{"formula": "orthorhombic Rb₂HgBrCl₃", "sg": "Immm, no. 71", "xc": "r2SCAN+rVV10", "quadrupole coupling size (Br) [MHz]": 222, "highest NQR line (Br) [MHz]": 111}
{"formula": "Ca3CrTa3N8", "sg": "R-3m", "xc": "r2SCAN meta-GGA", "quadrupole coupling size (Cr) [MHz]": 3.92, "highest NQR line (Cr) [MHz]": 1.97, "field gradient Vzz (Ta) [×10²¹ V/m²]": 17.3, "field gradient's asymmetry (Ta)": 0.54, "quadrupole coupling size (Ta) [MHz]": 1330, "highest NQR line (Ta) [MHz]": 276}
{"formula": "K2ScHBr6", "sg": "P-1", "xc": "r2SCAN+rVV10", "quadrupole coupling size (Sc) [MHz]": 14.7, "highest NQR line (Sc) [MHz]": 3.09, "field gradient Vzz (H) [×10²¹ V/m²]": 0.42, "field gradient's asymmetry (H)": 0.16, "quadrupole coupling size (H) [MHz]": 0.029, "highest NQR line (H) [MHz]": 0.023}
{"formula": "Dy3NiGaS7", "sg": "P63", "xc": "r2SCAN meta-GGA", "quadrupole coupling size (Ga) [MHz]": 1.23, "highest NQR line (Ga) [MHz]": 0.613}
{"formula": "AgFeBr4", "sg": "P-42c", "xc": "r2SCAN+U+rVV10", "quadrupole coupling size (Br) [MHz]": 141, "highest NQR line (Br) [MHz]": 80.1}
{"formula": "orthorhombic SrMgZn₂In", "sg": "Imm2, no. 44", "xc": "r2SCAN meta-GGA", "quadrupole coupling size (Mg) [MHz]": 4.93, "highest NQR line (Mg) [MHz]": 1.38, "field gradient Vzz (In) [×10²¹ V/m²]": 10.7, "field gradient's asymmetry (In)": 0.02, "quadrupole coupling size (In) [MHz]": 200, "highest NQR line (In) [MHz]": 33.4}
{"formula": "MoSi2-type Ti₂Zn", "xc": "r2SCAN meta-GGA", "quadrupole coupling size (Zn) [MHz]": 4.00, "highest NQR line (Zn) [MHz]": 1.20}
{"formula": "tetragonal BaNbRhAs₂", "sg": "I-4m2, no. 119", "xc": "r2SCAN meta-GGA", "quadrupole coupling size (Nb) [MHz]": 55.3, "highest NQR line (Nb) [MHz]": 9.22, "field gradient Vzz (Rh) [×10²¹ V/m²]": 6.73, "field gradient's asymmetry (Rh)": 0.00, "field gradient Vzz (As) [×10²¹ V/m²]": 9.05, "field gradient's asymmetry (As)": 0.55}
{"formula": "orthorhombic BaCuSn₂", "sg": "Cmcm, no. 63", "xc": "r2SCAN meta-GGA", "quadrupole coupling size (Cu) [MHz]": 6.12, "highest NQR line (Cu) [MHz]": 3.06, "field gradient Vzz (Sn) [×10²¹ V/m²]": 6.09, "field gradient's asymmetry (Sn)": 0.14}
{"formula": "BaZrV2O8", "sg": "C2/m", "xc": "r2SCAN meta-GGA", "quadrupole coupling size (Zr) [MHz]": 20.7, "highest NQR line (Zr) [MHz]": 5.71, "field gradient Vzz (V) [×10²¹ V/m²]": 1.60, "field gradient's asymmetry (V)": 0.95, "quadrupole coupling size (V) [MHz]": 2.01, "highest NQR line (V) [MHz]": 0.388}
{"formula": "Y3Zr3RuBi2", "sg": "P-62m", "xc": "r2SCAN+rVV10", "quadrupole coupling size (Bi) [MHz]": 113, "highest NQR line (Bi) [MHz]": 18.8}
{"formula": "orthorhombic KCuThSe₃", "sg": "Cmcm, no. 63", "xc": "r2SCAN+rVV10", "quadrupole coupling size (Cu) [MHz]": 1.87, "highest NQR line (Cu) [MHz]": 0.988, "field gradient Vzz (Th) [×10²¹ V/m²]": -8.92, "field gradient's asymmetry (Th)": 0.86, "quadrupole coupling size (Th) [MHz]": 671, "highest NQR line (Th) [MHz]": 182}
{"formula": "tetragonal HfTi₂GaC", "sg": "P4/mmm, no. 123", "xc": "r2SCAN meta-GGA", "quadrupole coupling size (Ti) [MHz]": 79.9, "highest NQR line (Ti) [MHz]": 17.1, "field gradient Vzz (Ga) [×10²¹ V/m²]": 2.33, "field gradient's asymmetry (Ga)": 0.00, "quadrupole coupling size (Ga) [MHz]": 9.65, "highest NQR line (Ga) [MHz]": 4.83}
{"formula": "CsLiBaP2O7", "sg": "P21/c", "xc": "r2SCAN meta-GGA", "quadrupole coupling size (Li) [MHz]": 0.063, "highest NQR line (Li) [MHz]": 0.034, "field gradient Vzz (Ba) [×10²¹ V/m²]": 9.05, "field gradient's asymmetry (Ba)": 0.41, "quadrupole coupling size (Ba) [MHz]": 51.6, "highest NQR line (Ba) [MHz]": 26.5}
{"formula": "monoclinic Ba₂Pt₃NbO₁₂", "sg": "C2, no. 5", "xc": "r2SCAN meta-GGA", "quadrupole coupling size (Nb) [MHz]": 30.0, "highest NQR line (Nb) [MHz]": 4.78}
{"formula": "La2CuGaAl6", "sg": "P4mm", "xc": "r2SCAN meta-GGA", "quadrupole coupling size (Ga) [MHz]": 2.15, "highest NQR line (Ga) [MHz]": 1.07}
{"formula": "monoclinic Sr(SH)₂·2H₂O", "sg": "C2/m, no. 12", "xc": "r2SCAN+rVV10", "quadrupole coupling size (O) [MHz]": 8.95, "highest NQR line (O) [MHz]": 2.47, "field gradient Vzz (S) [×10²¹ V/m²]": 18.1, "field gradient's asymmetry (S)": 0.03, "quadrupole coupling size (S) [MHz]": 30.4, "highest NQR line (S) [MHz]": 15.2}
{"formula": "BaCu2S3", "sg": "Immm", "xc": "r2SCAN meta-GGA", "quadrupole coupling size (Cu) [MHz]": 33.7, "highest NQR line (Cu) [MHz]": 17.1}
{"formula": "tetragonal Ta₂NiIr", "sg": "I4/mmm, no. 139", "xc": "r2SCAN meta-GGA", "quadrupole coupling size (Ni) [MHz]": 9.31, "highest NQR line (Ni) [MHz]": 4.66}
{"formula": "orthorhombic MgAg₄Al", "sg": "Amm2, no. 38", "xc": "r2SCAN meta-GGA", "quadrupole coupling size (Al) [MHz]": 1.27, "highest NQR line (Al) [MHz]": 0.374}
{"formula": "trigonal KNaSnF₆", "sg": "P312, no. 149", "xc": "r2SCAN meta-GGA", "quadrupole coupling size (Na) [MHz]": 1.46, "highest NQR line (Na) [MHz]": 0.732, "field gradient Vzz (Sn) [×10²¹ V/m²]": 2.33, "field gradient's asymmetry (Sn)": 0.00, "field gradient Vzz (F) [×10²¹ V/m²]": 10.7, "field gradient's asymmetry (F)": 0.10}
{"formula": "Ti2Mo", "sg": "I4/mmm", "xc": "r2SCAN meta-GGA", "quadrupole coupling size (Mo) [MHz]": 2.27, "highest NQR line (Mo) [MHz]": 0.680}
{"formula": "monoclinic Mg₈Pd₂Cu", "sg": "C2/m, no. 12", "xc": "r2SCAN meta-GGA", "quadrupole coupling size (Cu) [MHz]": 6.65, "highest NQR line (Cu) [MHz]": 3.50}
{"formula": "tetragonal La₂PdZn₄Ge₃", "sg": "P-4m2, no. 115", "xc": "r2SCAN meta-GGA", "quadrupole coupling size (Pd) [MHz]": 73.2, "highest NQR line (Pd) [MHz]": 21.9}